Simulation summary

* triclinic C₁₆H₁₈N₂Zn (No. 2): r2SCAN+rVV10 hole mass (at 3° from [10−1]) 4.1 m_e, hole mass (at 26° from [111]) 25 m_e